Computed values

Ni3Au3Sn2 (Amm2)
functional: r2SCAN+rVV10
D(E) averaged from about 0.2 eV below to about 0.2 eV above E<sub>F</sub>: 0.562 states/eV per atom

A15 Ta<sub>3</sub>Si (Pm-3n)
functional: r2SCAN
D(E) averaged from about 0.2 eV below to about 0.2 eV above E<sub>F</sub>: 1.011 states/eV per atom

L12 SiNi<sub>3</sub>
functional: r2SCAN
remark: doubtful
D(E) averaged from about 0.2 eV below to about 0.2 eV above E<sub>F</sub>: 0.459 states/eV per atom

ZrHf<sub>4</sub>CN<sub>4</sub> (Imm2), -1.6% biaxial strain in the (001) plane
functional: PBEsol
D(E) averaged from about 0.2 eV below to about 0.2 eV above E<sub>F</sub>: 0.274 states/eV per atom
E<sub>strained</sub> − E<sub>unstrained</sub>: 11.15 meV atom⁻¹
⟨σ<sub>∥</sub>⟩ (tension positive): -9.605 GPa

BiBa<sub>2</sub>SbS<sub>6</sub> (C2/m), +3% uniaxial strain along [100]
functional: PBE
remark: doubtful
D(E) averaged from about 0.2 eV below to about 0.2 eV above E<sub>F</sub>: 0.157 states/eV per atom

ZrTaC2 (P4/mmm), -1.6% biaxial strain in the (001) plane
functional: PBEsol
D(E) averaged from about 0.2 eV below to about 0.2 eV above E<sub>F</sub>: 0.277 states/eV per atom
mean carrier speed at the Fermi energy: 7.547 10⁵ m/s
E<sub>strained</sub> − E<sub>unstrained</sub>: 14.44 meV atom⁻¹
⟨σ<sub>∥</sub>⟩ (tension positive): -12.17 GPa

Ta<sub>3</sub>B<sub>2</sub>Si (P-3m1), +2.4% uniaxial strain along [0001], other dimensions held
functional: PBE
D(E) averaged from about 0.2 eV below to about 0.2 eV above E<sub>F</sub>: 0.427 states/eV per atom

MoTaS<sub>2</sub>Se<sub>2</sub> (P-6m2)
functional: PBE+D3(BJ)
D(E) averaged from about 0.2 eV below to about 0.2 eV above E<sub>F</sub>: 0.449 states/eV per atom
VRH shear modulus G: 35.48 GPa
Hill Young's modulus E<sub>H</sub>: 87.95 GPa
second-order elastic constant C<sub>11</sub>: 192.4 GPa
second-order elastic constant C<sub>12</sub>: 50.00 GPa
second-order elastic constant C<sub>13</sub>: 10.80 GPa

In<sub>4</sub>Ag<sub>3</sub> (I4/mmm)
functional: PBEsol
D(E) averaged from about 0.2 eV below to about 0.2 eV above E<sub>F</sub>: 0.332 states/eV per atom

Sn<sub>2</sub>SbIn (Fm-3m)
functional: PBEsol
remark: doubtful
D(E) averaged from about 0.2 eV below to about 0.2 eV above E<sub>F</sub>: 0.682 states/eV per atom
mean carrier speed at the Fermi energy: 8.845 10⁵ m/s

Al<sub>3</sub>Ni<sub>2</sub> (P-3m1), on the lattice of Pt2Al3
functional: WC
D(E) averaged from about 0.2 eV below to about 0.2 eV above E<sub>F</sub>: 0.302 states/eV per atom

fcc Mo
functional: LDA
D(E) averaged from about 0.2 eV below to about 0.2 eV above E<sub>F</sub>: 1.225 states/eV per atom
mean carrier speed at the Fermi energy: 5.608 10⁵ m/s

Nb3Al5 (Pmmm)
functional: LDA
D(E) averaged from about 0.2 eV below to about 0.2 eV above E<sub>F</sub>: 0.557 states/eV per atom

TaHfN<sub>2</sub> (P-6m2)
functional: PBE
D(E) averaged from about 0.2 eV below to about 0.2 eV above E<sub>F</sub>: 0.332 states/eV per atom

Zn3Ge2 (P4/mbm), at 16 GPa
functional: rSCAN
D(E) averaged from about 0.2 eV below to about 0.2 eV above E<sub>F</sub>: 0.301 states/eV per atom

L10 CuNi
functional: optB88-vdW
remark: doubtful
D(E) averaged from about 0.2 eV below to about 0.2 eV above E<sub>F</sub>: 1.181 states/eV per atom

Y (P63/mmc), at 6 GPa
functional: AM05+SOC
D(E) averaged from about 0.2 eV below to about 0.2 eV above E<sub>F</sub>: 1.783 states/eV per atom

InZr<sub>3</sub>Hf<sub>2</sub> (P-6m2)
functional: LDA
D(E) averaged from about 0.2 eV below to about 0.2 eV above E<sub>F</sub>: 0.898 states/eV per atom

AlAg (C2/m)
functional: PBEsol
D(E) averaged from about 0.2 eV below to about 0.2 eV above E<sub>F</sub>: 0.374 states/eV per atom
mean carrier speed at the Fermi energy: 9.303 10⁵ m/s

ReSb<sub>4</sub> (P-1), +1% biaxial strain in the (100) plane
functional: PBE
D(E) averaged from about 0.2 eV below to about 0.2 eV above E<sub>F</sub>: 0.350 states/eV per atom

ordered Si<sub>0.5</sub>Ge<sub>0.5</sub> (P6<sub>3</sub>/mmc)
functional: PBEsol
remark: doubtful
D(E) averaged from about 0.2 eV below to about 0.2 eV above E<sub>F</sub>: 0.356 states/eV per atom

MoVP<sub>2</sub> (P-6m2)
functional: LDA
D(E) averaged from about 0.2 eV below to about 0.2 eV above E<sub>F</sub>: 0.791 states/eV per atom

HfSnSe4, sheet, -2% uniaxial strain along a shortest lattice vector
functional: PBE
D(E) averaged from about 0.2 eV below to about 0.2 eV above E<sub>F</sub>: 0.183 states/eV per atom
uniaxial stress (tension positive): -1.334 N/m

HfTi<sub>3</sub>CN<sub>3</sub> (Amm2), +1.5% biaxial strain in the (100) plane
functional: WC
D(E) averaged from about 0.2 eV below to about 0.2 eV above E<sub>F</sub>: 0.377 states/eV per atom